First-principles data

1. amorphous InGaZnO4 (a-InGaZnO4), O atom (bonded to 2 In, 1 Ga and 1 Zn; 2.67 Å from the defect) at interstitial H (charge -1; as H on metal; nearest metals Zn at 1.6 Å, In at 1.9 Å, Zn at 2.6 Å, Ga at 3.0 Å and In at 3.3 Å): r2SCAN meta-GGA (remark: such values missed their lab check; a learned potential made the glass; usually not the lowest form at this charge) oxygen-17 quadrupolar coupling C_Q -2.51 MHz, EFG asymmetry parameter η 0.51
2. Sc(CH3)I2 adsorbed on Al/Sc-terminated Al3Sc(111): RPBE//rev-vdW-DF2 (remark: the same calculation in rev-vdW-DF2 missed its lab check) formation energy ΔEf with respect to solid scandium and gaseous CH4, HI and H2 -3.70 eV
3. amorphous SiO2 with 4.1 OH per nm², C atom (in C6H16NSi; bonded to 3 H and C; one of 2 alike) of the adsorbed product of the step O-H* + SiMe3(NEt2) → O-SiMe2(NEt2)* + CH4, coverage 0.69 per nm²: PBEsol ΔSCF on r2SCAN+rVV10 geometries (remark: its lab check passed, but had no case like this; one small patch, and a learned potential made the glass; the surface is metastable, as it has a lower form; the product may have lower forms) C 1s XPS peak position on a binding-energy scale zeroed at the adsorbate-free surface's vacuum level and calibrated with one measured line 290.01 eV
4. gaseous Ta(NH2)5⁻, doublet, anion of: pentaamidotantalum: ωB97X-D3(BJ) energy of zero-point vibrations 3.335 eV
5. RuCp2 adsorbed on hydroxylated monoclinic ZrO2(-111), with 4.5 bridging OH per nm², coverage 0.75 × 10¹⁴ cm⁻², molecular state: r2SCAN+rVV10 d_min(H_ads-Zr_surf) 2.58 Å, largest change in Ru-C bond length on adsorption 0.019 Å
6. an O vacancy near the interface of Hf0.5Zr0.5O2/SiO2 on Si(001), 0.8 Å into the amorphous SiO2 from interface 3, the second interface of SiO2 with Hf0.5Zr0.5O2, at a site bonded to 1 Hf + 1 Si + 1 Zr: HISS (remark: one site in one model; the defect moves or rebonds away from this site; not converged with the cell's size; the same calculation in HSE06 missed its lab check) effective U for charge state +1 -1.04 eV
7. H_i defect in amorphous In-W oxide, cation ratio In:W = 14:1, charge state -1, H forms a hydroxyl on an O with three In neighbours (2.18, 2.23, 2.36 Å), nearest other O 1.6 Å from H: r2SCAN meta-GGA (remark: a learned potential made the glass; this method's wavenumbers just missed their lab check) ω(O-H), harmonic stretch 2783 cm-1, O–H distance 1.013 Å, Bader charge of the hydrogen atom 0.60 e
8. clean Ru(0001), (1-ethyl-1,4-cyclohexadiene)(ethylbenzene)ruthenium adsorbed on a full inhibitor layer of butanal (bound by butanal → C4H7O* + ½ H2; 3.8 per nm²), less one molecule per cell,, slab cell with a surface area of 1.57 nm²: transition-state theory on r2SCAN+rVV10 (remark: not checked against measurements; with estimated vibrations) Ea(molecular desorption, 250 °C) in the Arrhenius rate law 0.86 eV, log10 of the prefactor of molecular desorption in s⁻¹ at 250 °C 19.1, log10 of the rate coefficient for molecular desorption in s⁻¹ at 150 °C 8.8, log10 of the rate coefficient for molecular desorption in s⁻¹ at 250 °C 10.8, log10 of the rate coefficient for molecular desorption in s⁻¹ at 350 °C 12.1